DFT (r2SCAN) predicts that the (100) ZrTiAg surface (space group P4/nmm) (t_film = 10.4 Å) has a density of states within about 0.2 eV of the Fermi level of 1.135 states/eV per atom.
DFT (PBEsol) gives MgRuCoSi (space group F-43m) (remark: without LO-TO splitting) a highest zone-center phonon of 380 cm⁻¹.
When CdS (α (hexagonal), P63mc) is measured, the formation enthalpy is -162 kJ/mol (298 K). MS2 predicts that CdS (cadmium(II) sulfide) (space group R3m) (remark: doubtful: it includes the strain energy of another functional's geometry) has a formation energy of -0.6 eV per atom.
MACE-MPA-0 (machine-learned potential) predicts that neutral V_Ge (next to 3 Ge and 1 Si) in SnGe5Si2 (space group Pmm2) (32-atom host supercell, chemical potentials taken from the elemental phases) has a formation energy of 2.0 eV.
OFR2 predicts that Zn_Ir (8-fold site) in Ir2PtNiAl4 (space group P4mm) (1 out of 8) has a density of states within about 0.4 eV of the Fermi level of 0.305 states/eV per atom.
DFT (PBEsol) gives Ta_Mg in MgC2 (magnesium dicarbide) (space group P4_2/mnm) (1 out of 16) a net spin moment of the cell of 1 μB.
hybrid DFT (HSE06) gives ZrTiSn (space group P4/nmm) a computed band gap of 0.0 eV.
DFT (PBEsol) predicts that the (11-20) Cd2Zn2S3Te surface (space group R3m) (t_film = 4.0 Å) has an electron affinity of 3.5 eV.
HISS predicts that Nb6WCN6 (space group Cm) has a density of states within about 0.4 eV of the Fermi level of 0.040 states/eV per atom.
hybrid DFT (HSE06) predicts that Sn5Ge3Te4 (space group Cm) (remark: doubtful: it includes the strain energy of another functional's geometry) has a formation energy of 0.0 eV per atom.
In the lab, undoped Sr3V2O8 (rhombohedral, R-3m) shows an optical gap of 3.85 eV (fundamental absorption boundary, optical absorption). DFT (r2SCAN) predicts that In substituting for Sr (10-fold site) in Sr3V2O8 (space group R-3m) (8.33% In) has a computed widest gap near the Fermi level of 1.844 eV and a computed gap between filled and empty levels of 0.580 eV.
hybrid DFT (HSE06) gives Ru_V in kagome-staircase nickel orthovanadate (1 out of 4) a lattice constant a of 5.926 Å, a lattice constant b of 11.43 Å, a lattice constant c of 8.264 Å, a mean distance from the doped site to its 4 nearest neighbours of 1.820 Å and a change in volume per atom of 0.756 %.
DFT (r2SCAN) gives neutral V_Y in L12 YTl3 (32 atoms/cell) a mean outward shift of the defect site's first shell of neighbours of -0.084 Å and a largest shift of a host atom of 0.084 Å.
r2SCAN+D3(BJ) predicts that a 2D form of NpI3 (neptunium(III) iodide) (space group Cmcm) (2-layer slab) has a magnetic moment of 1.0 μB per atom.
AM05 predicts that neutral Li_i in KInP (space group C2/m) (36 atoms/cell) has a computed widest gap near the Fermi level of 0.513 eV and a computed gap between filled and empty levels of 0.000 eV.
DFT (r2SCAN) gives neutral V_In in Ti3InN2 (space group P6_3/mmc) (48 atoms/cell) a density of states within about 0.4 eV of the Fermi level of 0.549 states/eV per atom.